First-principles data

## MgAg2SiSe4 (space group I-4)
PET-MAD-S 1.6 (machine-learned potential) results
bulk modulus: 50 GPa

## ordered CuGa0.5Al1.5 (space group P-4m2)
WC results
density of states within about 0.2 eV of the Fermi level: 0.290 states/eV per atom

## Al9Nb2Ta (space group Fmmm)
WC results
volume: 15.7 Å³ per atom

## TiRuNiAl (space group F-43m)
PET-OMat-S (machine-learned potential) results
volume: 13.5 Å³ per atom